Within transition-state theory on r2SCAN+rVV10 (no better than guessing on published processes), the initial uptake of RuO4 after the inhibitor N,N-dimethylaniline (100 Pa; a full layer wherever it stays) on bare TiN(100) versus amorphous SiO2 with 4.1 OH per nm² (precursor partial pressure 10 Pa) (remark: this method missed its lab check on sticking probabilities; first steps on ideal surfaces, not a film's selectivity; one patch of a glass that a learned potential made; the limits are for a further step that takes 1 s or no time; the slab has a lower form; this approach missed its lab check on selectivity) is found to have a lower bound on log10 of the TiN(100):SiO2 uptake-rate ratio at 150 °C of 11.3, a lower bound on log10 of the TiN(100):SiO2 uptake-rate ratio at 250 °C of 10.0, a lower bound on log10 of the TiN(100):SiO2 uptake-rate ratio at 350 °C of 9.1, an upper limit of log10 of the uptake rate on TiN(100) over that on SiO2 at 150 °C of 23.4, an upper limit of log10 of the uptake rate on TiN(100) over that on SiO2 at 250 °C of 22.0 and an upper limit of log10 of the uptake rate on TiN(100) over that on SiO2 at 350 °C of 21.1.